Compound, Space group, Method, Remark, Pugh ratio (K/G), Longitudinal wave velocity [km/s], Shear-wave speed cs [km/s], Average speed of sound [km/s], Debye temperature [K], Minimum lattice thermal conductivity κ_min [W/m·K]
Bi₂Cu₃O₈, P2₁/c, DFT-r2SCAN, "metallic, and in good metals electrons carry most of the heat", 2.20, 4.26, 2.27, 2.53, 324, 0.90
KSrAsO₄·8H₂O, I4₁md, DFT-r2SCAN, -, 2.75, 5.17, 2.56, 2.87, 403, 1.3